First-principles data

According to r²SCAN, substitution of Si by Sn at the coincidence interface formed by the Si-terminated (111) surface of CoSi2 and the (0001) surface of Ru (A = 0.86 nm² per solute, coincidence lattice of 7:13 surface meshes, azimuthal rotation 5.2°, Ru strained by 2% and 2%) (remark: not checked against measurements; an idealized interface, with no sites tried inside the Ru; the conductor would break within itself first) has a free surface segregation energy, bulk CoSi2 substitutional site → CoSi2 fracture surface (negative when surface-bound) of -1.85 eV.